Relaxed structures from a DFT study of IrF6 adsorbed on Ir(111) precovered with 4.8 C2H5 per nm²

They can include metastable forms and reference structures, such as a clean host or a free molecule. Learned potentials proposed many of the starting structures, and made any amorphous part.

A slab (C10F6H25Ir97, net moment 1 μB), relaxed in rev-vdW-DF2 with the first 64 atoms held:
138
Lattice="10.9144 0 0 -5.4572 9.4522 0 0 0 30" pbc="T T F"
Ir 1.364 0.788 6
Ir 4.093 0.788 6
Ir 6.822 0.788 6
Ir 9.55 0.788 6
Ir 0 3.151 6
Ir 2.729 3.151 6
Ir 5.457 3.151 6
Ir 8.186 3.151 6
Ir -1.364 5.514 6
Ir 1.364 5.514 6
Ir 4.093 5.514 6
Ir 6.822 5.514 6
Ir -2.729 7.877 6
Ir 0 7.877 6
Ir 2.729 7.877 6
Ir 5.457 7.877 6
Ir 0 0 8.228
Ir 2.729 0 8.228
Ir 5.457 0 8.228
Ir 8.186 0 8.228
Ir -1.364 2.363 8.228
Ir 1.364 2.363 8.228
Ir 4.093 2.363 8.228
Ir 6.822 2.363 8.228
Ir -2.729 4.726 8.228
Ir 0 4.726 8.228
Ir 2.729 4.726 8.228
Ir 5.457 4.726 8.228
Ir -4.093 7.089 8.228
Ir -1.364 7.089 8.228
Ir 1.364 7.089 8.228
Ir 4.093 7.089 8.228
Ir 0 1.575 10.456
Ir 2.729 1.575 10.456
Ir 5.457 1.575 10.456
Ir 8.186 1.575 10.456
Ir -1.364 3.938 10.456
Ir 1.364 3.938 10.456
Ir 4.093 3.938 10.456
Ir 6.822 3.938 10.456
Ir -2.729 6.301 10.456
Ir 0 6.301 10.456
Ir 2.729 6.301 10.456
Ir 5.457 6.301 10.456
Ir -4.093 8.665 10.456
Ir -1.364 8.665 10.456
Ir 1.364 8.665 10.456
Ir 4.093 8.665 10.456
Ir 1.364 0.788 12.684
Ir 4.093 0.788 12.684
Ir 6.822 0.788 12.684
Ir 9.55 0.788 12.684
Ir 0 3.151 12.684
Ir 2.729 3.151 12.684
Ir 5.457 3.151 12.684
Ir 8.186 3.151 12.684
Ir -1.364 5.514 12.684
Ir 1.364 5.514 12.684
Ir 4.093 5.514 12.684
Ir 6.822 5.514 12.684
Ir -2.729 7.877 12.684
Ir 0 7.877 12.684
Ir 2.729 7.877 12.684
Ir 5.457 7.877 12.684
Ir 8.188 0.017 14.9
Ir -1.363 2.366 14.913
Ir 1.368 2.361 14.879
Ir 4.105 2.367 14.898
Ir 6.843 2.375 14.919
Ir -2.719 4.727 14.915
Ir -0.003 4.723 14.888
Ir 2.752 4.739 14.923
Ir 5.468 4.726 14.931
Ir -1.365 7.103 14.887
Ir 1.365 7.082 14.928
Ir 4.096 7.081 14.917
Ir 6.815 7.094 14.91
Ir -5.449 9.447 14.906
Ir -2.728 9.438 14.911
Ir -0.01 9.443 14.901
Ir 2.74 1.587 17.037
Ir 5.468 1.567 17.04
Ir 1.4 3.922 17.04
Ir -2.744 6.357 17.03
Ir 4.074 8.673 17.043
Ir 0.018 1.6 17.055
Ir 4.091 3.923 17.119
Ir 6.861 3.935 17.101
Ir 0.006 6.306 17.072
Ir 5.461 6.318 17.096
Ir 1.365 8.686 17.052
Ir 8.213 1.568 17.193
Ir -1.312 3.973 17.153
Ir 2.711 6.334 17.213
Ir -4.115 8.706 17.206
Ir -1.357 8.677 17.238
H -0.508 5.888 18.937
C -0.937 4.817 19.058
F 6.967 3.973 19.239
F 5.536 6.204 19.247
H 0.215 1.485 19.302
C 8.364 1.529 19.321
F 4.184 3.725 19.32
C 2.465 6.38 19.337
C -4.489 8.893 19.296
C -1.309 9.046 19.348
H 3.229 0.149 19.531
H 4.962 0.305 19.493
H -1.925 5.039 19.497
H 1.377 6.388 19.479
H 3.148 8.445 19.521
H 5.452 8.422 19.468
H 9.209 0.878 19.581
H 8.618 2.552 19.614
H 0.962 3.873 19.634
H 2.834 5.407 19.683
H 6.858 0.035 19.762
H 1.905 1.38 19.821
H 6.256 1.719 19.785
H -3.743 8.249 19.781
C 0.943 0.842 19.858
C 7.113 1.073 20.021
C -0.027 4.13 20.057
C 3.082 7.524 20.122
H -1.975 7.151 20.25
H -0.204 7.415 20.298
C -1.185 7.911 20.344
H -0.49 3.205 20.428
Ir 5.561 4.632 20.483
H 4.081 7.283 20.49
H 0.597 0.84 20.91
H 0.145 4.783 20.93
H 2.46 7.758 21.003
H 7.245 1.124 21.118
H -1.275 8.337 21.361
F 6.942 5.511 21.472
F 5.641 3.109 21.622
F 4.218 5.295 21.66

A slab (C10F6H25Ir97, net moment 0.8 μB), relaxed in rev-vdW-DF2 with the first 64 atoms held:
138
Lattice="10.9144 0 0 -5.4572 9.4522 0 0 0 30" pbc="T T F"
Ir 1.364 0.788 6
Ir 4.093 0.788 6
Ir 6.822 0.788 6
Ir 9.55 0.788 6
Ir 0 3.151 6
Ir 2.729 3.151 6
Ir 5.457 3.151 6
Ir 8.186 3.151 6
Ir -1.364 5.514 6
Ir 1.364 5.514 6
Ir 4.093 5.514 6
Ir 6.822 5.514 6
Ir -2.729 7.877 6
Ir 0 7.877 6
Ir 2.729 7.877 6
Ir 5.457 7.877 6
Ir 0 0 8.228
Ir 2.729 0 8.228
Ir 5.457 0 8.228
Ir 8.186 0 8.228
Ir -1.364 2.363 8.228
Ir 1.364 2.363 8.228
Ir 4.093 2.363 8.228
Ir 6.822 2.363 8.228
Ir -2.729 4.726 8.228
Ir 0 4.726 8.228
Ir 2.729 4.726 8.228
Ir 5.457 4.726 8.228
Ir -4.093 7.089 8.228
Ir -1.364 7.089 8.228
Ir 1.364 7.089 8.228
Ir 4.093 7.089 8.228
Ir 0 1.575 10.456
Ir 2.729 1.575 10.456
Ir 5.457 1.575 10.456
Ir 8.186 1.575 10.456
Ir -1.364 3.938 10.456
Ir 1.364 3.938 10.456
Ir 4.093 3.938 10.456
Ir 6.822 3.938 10.456
Ir -2.729 6.301 10.456
Ir 0 6.301 10.456
Ir 2.729 6.301 10.456
Ir 5.457 6.301 10.456
Ir -4.093 8.665 10.456
Ir -1.364 8.665 10.456
Ir 1.364 8.665 10.456
Ir 4.093 8.665 10.456
Ir 1.364 0.788 12.684
Ir 4.093 0.788 12.684
Ir 6.822 0.788 12.684
Ir 9.55 0.788 12.684
Ir 0 3.151 12.684
Ir 2.729 3.151 12.684
Ir 5.457 3.151 12.684
Ir 8.186 3.151 12.684
Ir -1.364 5.514 12.684
Ir 1.364 5.514 12.684
Ir 4.093 5.514 12.684
Ir 6.822 5.514 12.684
Ir -2.729 7.877 12.684
Ir 0 7.877 12.684
Ir 2.729 7.877 12.684
Ir 5.457 7.877 12.684
Ir 0.007 0.004 14.902
Ir 2.735 0.008 14.937
Ir 8.187 0.018 14.895
Ir 1.377 2.361 14.895
Ir 4.093 2.365 14.903
Ir 6.838 2.37 14.907
Ir 9.545 2.364 14.905
Ir -0.01 4.706 14.904
Ir 2.74 4.73 14.914
Ir 5.479 4.715 14.88
Ir 8.191 4.71 14.933
Ir -4.079 7.094 14.908
Ir -1.369 7.079 14.926
Ir 1.364 7.076 14.919
Ir 4.084 7.084 14.892
Ir -0.01 9.448 14.897
Ir 5.467 1.556 17.038
Ir 1.379 3.932 17.04
Ir 5.446 6.334 17.015
Ir 1.373 8.666 17.047
Ir 4.095 8.673 17.05
Ir 0.01 1.579 17.052
Ir 4.096 3.962 17.063
Ir -2.739 6.299 17.08
Ir 0.024 6.284 17.084
Ir -4.098 8.685 17.102
Ir -1.344 8.663 17.117
Ir 2.735 1.614 17.192
Ir 8.175 1.557 17.211
Ir -1.35 3.918 17.163
Ir 6.787 3.926 17.199
Ir 2.748 6.326 17.221
H 4.581 4.179 18.895
C 5.732 4.41 18.973
H -0.325 6.188 19.044
H 5.737 5.526 19.075
F -2.919 6.253 19.237
C 8.098 1.336 19.327
C 2.884 1.79 19.31
C -1.144 4.12 19.262
C 2.837 6.507 19.348
H 3.937 8.412 19.313
F -1.292 8.457 19.33
F -4.152 8.662 19.268
H 1.522 8.895 19.369
H 3.646 2.549 19.538
H 3.294 0.828 19.622
H 9.086 0.969 19.641
H -0.794 3.154 19.646
H -2.154 4.307 19.634
H 0.847 4.928 19.62
H 1.828 6.816 19.645
H 5.986 0.872 19.68
H 7.989 2.354 19.713
C -0.205 5.222 19.663
H 2.998 5.491 19.746
H 0.779 1.445 19.771
C 6.99 0.45 19.852
H 1.303 3.153 19.868
C 3.862 7.469 19.914
C 1.609 2.117 20.05
H 4.878 7.067 19.974
H 5.919 2.767 20.411
C 6.061 3.852 20.352
Ir -2.816 7.796 20.492
H 7.092 4.107 20.637
H -0.437 5.642 20.661
H 7.094 0.26 20.937
H 3.583 7.793 20.934
H 1.77 1.986 21.135
H 5.408 4.329 21.103
F 6.646 7.056 21.495
F -1.575 6.928 21.666
F -2.729 9.287 21.675

A slab (C10F6H25Ir97), relaxed in rev-vdW-DF2 with the first 64 atoms held:
138
Lattice="10.9144 0 0 -5.4572 9.4522 0 0 0 30" pbc="T T F"
Ir 1.364 0.788 6
Ir 4.093 0.788 6
Ir 6.822 0.788 6
Ir 9.55 0.788 6
Ir 0 3.151 6
Ir 2.729 3.151 6
Ir 5.457 3.151 6
Ir 8.186 3.151 6
Ir -1.364 5.514 6
Ir 1.364 5.514 6
Ir 4.093 5.514 6
Ir 6.822 5.514 6
Ir -2.729 7.877 6
Ir 0 7.877 6
Ir 2.729 7.877 6
Ir 5.457 7.877 6
Ir 0 0 8.228
Ir 2.729 0 8.228
Ir 5.457 0 8.228
Ir 8.186 0 8.228
Ir -1.364 2.363 8.228
Ir 1.364 2.363 8.228
Ir 4.093 2.363 8.228
Ir 6.822 2.363 8.228
Ir -2.729 4.726 8.228
Ir 0 4.726 8.228
Ir 2.729 4.726 8.228
Ir 5.457 4.726 8.228
Ir -4.093 7.089 8.228
Ir -1.364 7.089 8.228
Ir 1.364 7.089 8.228
Ir 4.093 7.089 8.228
Ir 0 1.575 10.456
Ir 2.729 1.575 10.456
Ir 5.457 1.575 10.456
Ir 8.186 1.575 10.456
Ir -1.364 3.938 10.456
Ir 1.364 3.938 10.456
Ir 4.093 3.938 10.456
Ir 6.822 3.938 10.456
Ir -2.729 6.301 10.456
Ir 0 6.301 10.456
Ir 2.729 6.301 10.456
Ir 5.457 6.301 10.456
Ir -4.093 8.665 10.456
Ir -1.364 8.665 10.456
Ir 1.364 8.665 10.456
Ir 4.093 8.665 10.456
Ir 1.364 0.788 12.684
Ir 4.093 0.788 12.684
Ir 6.822 0.788 12.684
Ir 9.55 0.788 12.684
Ir 0 3.151 12.684
Ir 2.729 3.151 12.684
Ir 5.457 3.151 12.684
Ir 8.186 3.151 12.684
Ir -1.364 5.514 12.684
Ir 1.364 5.514 12.684
Ir 4.093 5.514 12.684
Ir 6.822 5.514 12.684
Ir -2.729 7.877 12.684
Ir 0 7.877 12.684
Ir 2.729 7.877 12.684
Ir 5.457 7.877 12.684
Ir 8.178 0.009 14.925
Ir -1.357 2.349 14.906
Ir 4.079 2.349 14.925
Ir 1.385 2.353 14.895
Ir 6.816 2.357 14.886
Ir -2.718 4.721 14.877
Ir 0.028 4.741 14.906
Ir 2.761 4.725 14.937
Ir 5.474 4.728 14.887
Ir -4.078 7.102 14.941
Ir -1.362 7.073 14.945
Ir 1.371 7.078 14.928
Ir 4.079 7.088 14.883
Ir -5.442 9.442 14.895
Ir -2.727 9.444 14.922
Ir 0.007 9.423 14.889
Ir 5.454 1.543 17.036
Ir -1.309 3.911 17.031
Ir 5.45 6.325 17.038
Ir 4.11 8.687 17.031
Ir 0.012 1.57 17.053
Ir 8.188 1.599 17.1
Ir 1.39 3.934 17.056
Ir 4.151 3.922 17.091
Ir 6.85 3.925 17.07
Ir -2.724 6.265 17.077
Ir -1.363 8.654 17.068
Ir 2.727 1.572 17.198
Ir 0.002 6.301 17.232
Ir 2.757 6.293 17.191
Ir 1.371 8.667 17.153
Ir -4.113 8.674 17.252
H 4.745 6.272 19.044
F 7.931 2.163 19.149
F 4.866 3.888 19.127
F -3.028 5.689 19.075
C 3.652 6.583 19.109
H 1.636 3.732 19.235
H -0.819 4.772 19.249
H 5.497 1.177 19.286
C 2.697 1.843 19.311
C -0.213 5.705 19.289
H 3.683 7.675 19.268
C 1.342 8.888 19.259
C -4.242 8.346 19.363
H -0.823 9.056 19.442
H 6.494 7.273 19.471
H 7.694 -0.001 19.559
H 3.669 2.263 19.591
H 0.575 2.352 19.63
H 0.799 5.393 19.561
C 5.559 0.148 19.72
H 1.406 7.876 19.663
H -3.209 8.502 19.714
H 4.762 9.415 19.697
H 2.617 0.846 19.757
C 1.589 2.753 19.78
Ir 6.913 3.941 19.761
H -1.667 7.158 20.087
C -5.233 9.117 20.229
H 3.144 4.824 20.303
C 3.139 5.915 20.374
C -0.784 6.585 20.388
H 2.134 6.27 20.642
H 0.653 0.579 20.652
H 5.544 0.315 20.812
H 1.699 3.025 20.849
F 8.531 3.955 20.767
F 6.114 5.364 20.758
H -0.037 7.273 20.802
F 6.139 2.641 20.911
H 5.375 8.478 21.077
H -1.116 5.921 21.203
H 3.815 6.178 21.204

A slab (C10F6H25Ir97, net moment 0.8 μB), relaxed in rev-vdW-DF2 with the first 64 atoms held:
138
Lattice="10.9144 0 0 -5.4572 9.4522 0 0 0 30" pbc="T T F"
Ir 1.364 0.788 6
Ir 4.093 0.788 6
Ir 6.822 0.788 6
Ir 9.55 0.788 6
Ir 0 3.151 6
Ir 2.729 3.151 6
Ir 5.457 3.151 6
Ir 8.186 3.151 6
Ir -1.364 5.514 6
Ir 1.364 5.514 6
Ir 4.093 5.514 6
Ir 6.822 5.514 6
Ir -2.729 7.877 6
Ir 0 7.877 6
Ir 2.729 7.877 6
Ir 5.457 7.877 6
Ir 0 0 8.228
Ir 2.729 0 8.228
Ir 5.457 0 8.228
Ir 8.186 0 8.228
Ir -1.364 2.363 8.228
Ir 1.364 2.363 8.228
Ir 4.093 2.363 8.228
Ir 6.822 2.363 8.228
Ir -2.729 4.726 8.228
Ir 0 4.726 8.228
Ir 2.729 4.726 8.228
Ir 5.457 4.726 8.228
Ir -4.093 7.089 8.228
Ir -1.364 7.089 8.228
Ir 1.364 7.089 8.228
Ir 4.093 7.089 8.228
Ir 0 1.575 10.456
Ir 2.729 1.575 10.456
Ir 5.457 1.575 10.456
Ir 8.186 1.575 10.456
Ir -1.364 3.938 10.456
Ir 1.364 3.938 10.456
Ir 4.093 3.938 10.456
Ir 6.822 3.938 10.456
Ir -2.729 6.301 10.456
Ir 0 6.301 10.456
Ir 2.729 6.301 10.456
Ir 5.457 6.301 10.456
Ir -4.093 8.665 10.456
Ir -1.364 8.665 10.456
Ir 1.364 8.665 10.456
Ir 4.093 8.665 10.456
Ir 1.364 0.788 12.684
Ir 4.093 0.788 12.684
Ir 6.822 0.788 12.684
Ir 9.55 0.788 12.684
Ir 0 3.151 12.684
Ir 2.729 3.151 12.684
Ir 5.457 3.151 12.684
Ir 8.186 3.151 12.684
Ir -1.364 5.514 12.684
Ir 1.364 5.514 12.684
Ir 4.093 5.514 12.684
Ir 6.822 5.514 12.684
Ir -2.729 7.877 12.684
Ir 0 7.877 12.684
Ir 2.729 7.877 12.684
Ir 5.457 7.877 12.684
Ir 0.012 0.001 14.907
Ir 2.733 0.008 14.944
Ir 8.192 0.01 14.891
Ir 1.385 2.362 14.9
Ir 4.092 2.377 14.907
Ir 6.836 2.356 14.887
Ir 9.551 2.354 14.918
Ir 0 4.7 14.906
Ir 2.741 4.728 14.899
Ir 5.454 4.717 14.89
Ir 8.192 4.704 14.939
Ir -4.083 7.091 14.912
Ir -1.366 7.074 14.922
Ir 1.373 7.068 14.918
Ir 4.084 7.08 14.884
Ir -0.013 9.443 14.896
Ir 5.462 1.516 17.016
Ir 1.424 3.944 17.043
Ir 5.452 6.325 17.033
Ir 1.376 8.653 17.047
Ir 4.099 8.668 17.048
Ir 0.011 1.581 17.071
Ir 6.833 3.945 17.077
Ir -2.729 6.291 17.082
Ir 0.027 6.282 17.076
Ir -4.091 8.665 17.105
Ir -1.339 8.65 17.113
Ir 8.167 1.542 17.221
Ir 2.726 1.612 17.184
Ir -1.325 3.92 17.168
Ir 4.157 3.958 17.196
Ir 2.756 6.316 17.2
H 6.535 3.796 18.846
C 5.342 3.623 18.942
H 5.302 2.533 19.146
H -0.241 6.101 19.158
F -2.986 6.226 19.243
H 3.854 8.521 19.246
H 0.429 1.419 19.257
C 8.02 1.396 19.349
C 2.619 1.762 19.305
C -1.175 4.103 19.274
C 2.809 6.588 19.311
F -1.295 8.453 19.321
F -4.145 8.62 19.26
H 1.508 8.916 19.398
H 3.191 0.895 19.648
H 3.175 2.663 19.583
H -2.173 4.379 19.631
H 0.882 4.751 19.578
H 1.81 6.925 19.618
H 9.029 1.109 19.679
H 7.842 2.414 19.721
H -0.934 3.109 19.662
C -0.149 5.111 19.715
H 2.959 5.586 19.732
H 4.893 7.158 19.698
C 3.873 7.543 19.801
C 6.984 0.446 19.922
H 5.955 0.829 19.864
C 1.239 1.82 19.93
H 0.962 2.845 20.193
H 5.401 5.418 20.212
C 5.147 4.355 20.266
Ir -2.803 7.772 20.486
H 4.113 4.24 20.626
H 1.187 1.19 20.832
H -0.295 5.435 20.761
H 3.729 7.82 20.864
H 7.193 0.221 20.984
H 5.803 3.904 21.031
F 6.655 7.081 21.52
F -1.555 6.898 21.638
F -2.665 9.274 21.659

A slab (C10F6H25Ir97), relaxed in rev-vdW-DF2 with the first 64 atoms held:
138
Lattice="10.9144 0 0 -5.4572 9.4522 0 0 0 30" pbc="T T F"
Ir 1.364 0.788 6
Ir 4.093 0.788 6
Ir 6.822 0.788 6
Ir 9.55 0.788 6
Ir 0 3.151 6
Ir 2.729 3.151 6
Ir 5.457 3.151 6
Ir 8.186 3.151 6
Ir -1.364 5.514 6
Ir 1.364 5.514 6
Ir 4.093 5.514 6
Ir 6.822 5.514 6
Ir -2.729 7.877 6
Ir 0 7.877 6
Ir 2.729 7.877 6
Ir 5.457 7.877 6
Ir 0 0 8.228
Ir 2.729 0 8.228
Ir 5.457 0 8.228
Ir 8.186 0 8.228
Ir -1.364 2.363 8.228
Ir 1.364 2.363 8.228
Ir 4.093 2.363 8.228
Ir 6.822 2.363 8.228
Ir -2.729 4.726 8.228
Ir 0 4.726 8.228
Ir 2.729 4.726 8.228
Ir 5.457 4.726 8.228
Ir -4.093 7.089 8.228
Ir -1.364 7.089 8.228
Ir 1.364 7.089 8.228
Ir 4.093 7.089 8.228
Ir 0 1.575 10.456
Ir 2.729 1.575 10.456
Ir 5.457 1.575 10.456
Ir 8.186 1.575 10.456
Ir -1.364 3.938 10.456
Ir 1.364 3.938 10.456
Ir 4.093 3.938 10.456
Ir 6.822 3.938 10.456
Ir -2.729 6.301 10.456
Ir 0 6.301 10.456
Ir 2.729 6.301 10.456
Ir 5.457 6.301 10.456
Ir -4.093 8.665 10.456
Ir -1.364 8.665 10.456
Ir 1.364 8.665 10.456
Ir 4.093 8.665 10.456
Ir 1.364 0.788 12.684
Ir 4.093 0.788 12.684
Ir 6.822 0.788 12.684
Ir 9.55 0.788 12.684
Ir 0 3.151 12.684
Ir 2.729 3.151 12.684
Ir 5.457 3.151 12.684
Ir 8.186 3.151 12.684
Ir -1.364 5.514 12.684
Ir 1.364 5.514 12.684
Ir 4.093 5.514 12.684
Ir 6.822 5.514 12.684
Ir -2.729 7.877 12.684
Ir 0 7.877 12.684
Ir 2.729 7.877 12.684
Ir 5.457 7.877 12.684
Ir 0.005 0.02 14.913
Ir -1.354 2.346 14.912
Ir 1.363 2.364 14.918
Ir 4.088 2.367 14.896
Ir 6.819 2.362 14.886
Ir -2.719 4.722 14.892
Ir 0.02 4.721 14.895
Ir 2.738 4.71 14.943
Ir 5.464 4.738 14.893
Ir -4.086 7.083 14.897
Ir -1.369 7.083 14.933
Ir 1.371 7.104 14.903
Ir 4.099 7.088 14.881
Ir -2.717 9.445 14.899
Ir 0.006 9.433 14.908
Ir 8.189 0.005 14.968
Ir 5.434 1.552 17.03
Ir -1.329 3.945 17.036
Ir -4.073 8.686 17.026
Ir 2.725 1.581 17.065
Ir 8.148 1.618 17.069
Ir 4.137 3.93 17.091
Ir 6.818 3.965 17.077
Ir -2.739 6.267 17.095
Ir -0.002 6.308 17.062
Ir 2.695 6.307 17.055
Ir 5.411 6.343 17.124
Ir 4.087 8.655 17.089
Ir 0.01 1.565 17.227
Ir 1.359 3.946 17.197
Ir -1.39 8.669 17.185
Ir 1.379 8.684 17.278
H 4.577 8.289 18.942
C 4.886 7.165 19
F 7.821 2.212 19.074
F 4.797 3.785 19.14
F -3.043 5.761 19.136
H 2.828 6.481 19.235
C -0.402 1.483 19.33
C 1.448 4.098 19.314
C -1.821 8.726 19.27
H 9.55 0.971 19.35
H 3.013 1.364 19.358
H 0.313 5.974 19.383
H -2.826 8.302 19.43
C 1.333 8.665 19.449
H -0.623 2.519 19.616
H 2.466 4.414 19.558
H 5.837 7.228 19.552
H 1.129 7.605 19.632
H 0.413 9.219 19.612
H 1.34 3.075 19.682
H -1.122 8.018 19.74
H 4.717 1.14 19.769
Ir 6.861 3.94 19.762
C 3.806 6.465 19.784
C 3.729 0.665 19.857
H -0.606 4.567 19.934
C 0.402 5.003 19.927
H 4.082 5.432 19.985
H -4.561 9.299 20.017
C 0.51 0.823 20.343
H 3.369 8.903 20.317
C 2.325 9.178 20.482
H 7.719 0.807 20.616
H 1.366 1.442 20.63
H 3.612 6.96 20.748
F 6.113 2.552 20.833
F 8.481 3.943 20.767
H 3.463 0.668 20.93
F 6.113 5.295 20.875
H 0.661 5.262 20.972
H -0.075 0.65 21.265
H 2.035 8.718 21.446

A slab (C10F6H25Ir97, net moment 2.2 μB), relaxed in rev-vdW-DF2 with the first 64 atoms held:
138
Lattice="10.9144 0 0 -5.4572 9.4522 0 0 0 30" pbc="T T F"
Ir 1.364 0.788 6
Ir 4.093 0.788 6
Ir 6.822 0.788 6
Ir 9.55 0.788 6
Ir 0 3.151 6
Ir 2.729 3.151 6
Ir 5.457 3.151 6
Ir 8.186 3.151 6
Ir -1.364 5.514 6
Ir 1.364 5.514 6
Ir 4.093 5.514 6
Ir 6.822 5.514 6
Ir -2.729 7.877 6
Ir 0 7.877 6
Ir 2.729 7.877 6
Ir 5.457 7.877 6
Ir 0 0 8.228
Ir 2.729 0 8.228
Ir 5.457 0 8.228
Ir 8.186 0 8.228
Ir -1.364 2.363 8.228
Ir 1.364 2.363 8.228
Ir 4.093 2.363 8.228
Ir 6.822 2.363 8.228
Ir -2.729 4.726 8.228
Ir 0 4.726 8.228
Ir 2.729 4.726 8.228
Ir 5.457 4.726 8.228
Ir -4.093 7.089 8.228
Ir -1.364 7.089 8.228
Ir 1.364 7.089 8.228
Ir 4.093 7.089 8.228
Ir 0 1.575 10.456
Ir 2.729 1.575 10.456
Ir 5.457 1.575 10.456
Ir 8.186 1.575 10.456
Ir -1.364 3.938 10.456
Ir 1.364 3.938 10.456
Ir 4.093 3.938 10.456
Ir 6.822 3.938 10.456
Ir -2.729 6.301 10.456
Ir 0 6.301 10.456
Ir 2.729 6.301 10.456
Ir 5.457 6.301 10.456
Ir -4.093 8.665 10.456
Ir -1.364 8.665 10.456
Ir 1.364 8.665 10.456
Ir 4.093 8.665 10.456
Ir 1.364 0.788 12.684
Ir 4.093 0.788 12.684
Ir 6.822 0.788 12.684
Ir 9.55 0.788 12.684
Ir 0 3.151 12.684
Ir 2.729 3.151 12.684
Ir 5.457 3.151 12.684
Ir 8.186 3.151 12.684
Ir -1.364 5.514 12.684
Ir 1.364 5.514 12.684
Ir 4.093 5.514 12.684
Ir 6.822 5.514 12.684
Ir -2.729 7.877 12.684
Ir 0 7.877 12.684
Ir 2.729 7.877 12.684
Ir 5.457 7.877 12.684
Ir 0.017 0 14.912
Ir 8.192 0.022 14.915
Ir 1.364 2.355 14.89
Ir 4.097 2.366 14.908
Ir 6.835 2.359 14.901
Ir 9.547 2.364 14.922
Ir -2.713 4.723 14.912
Ir -0.011 4.715 14.913
Ir 2.741 4.715 14.895
Ir 5.464 4.719 14.91
Ir -4.08 7.094 14.907
Ir -1.365 7.102 14.9
Ir 1.369 7.083 14.885
Ir 4.104 7.091 14.882
Ir -2.726 9.441 14.924
Ir -0.014 9.448 14.905
Ir 5.452 1.586 17.046
Ir 0.022 6.291 17.049
Ir 1.39 8.643 17.047
Ir 0.006 1.582 17.066
Ir 2.736 1.582 17.068
Ir 1.384 3.925 17.057
Ir 6.831 3.943 17.064
Ir -2.724 6.31 17.067
Ir 2.744 6.302 17.053
Ir 5.461 6.311 17.057
Ir 4.097 8.653 17.061
Ir 8.167 1.562 17.213
Ir -1.353 3.952 17.22
Ir 4.098 3.951 17.216
Ir -1.308 8.647 17.226
Ir -4.105 8.674 17.227
C 7.764 1.436 19.314
C 4.167 4.069 19.342
C -1.217 4.177 19.343
C -0.968 8.653 19.331
C -4.329 8.757 19.347
H 6.732 1.067 19.443
H 1.185 8.244 19.447
H -2.355 6.035 19.499
H 4.564 0.257 19.63
H -0.226 4.605 19.556
H 5.042 4.689 19.594
H 0.158 6.8 19.632
H 5.548 8.472 19.573
H 2.477 0.998 19.71
H 0.755 1.431 19.66
H 7.75 2.474 19.663
H 4.382 3.044 19.671
H 2.714 5.654 19.737
H -3.691 7.95 19.737
H -1.222 3.157 19.751
H 2.027 4.001 19.765
H -1.895 8.255 19.761
H 3.314 9.001 19.774
H 7.608 4.573 19.884
C 0.218 7.882 19.862
C 1.465 0.643 19.972
C 2.921 4.603 20.014
C -2.307 5.026 19.967
C 8.727 0.596 20.124
H 9.745 1.004 20.104
H -2.109 5.186 21.044
H 0.292 8.001 20.959
H 1.432 0.584 21.076
H 3.052 4.56 21.112
H 8.387 0.577 21.175
F 4.069 1.674 21.371
F 6.318 3.14 21.458
F 6.322 0.592 22.295
Ir 5.317 2.145 22.743
F 4.299 3.693 23.112
F 4.312 1.148 23.978
F 6.569 2.604 24.065
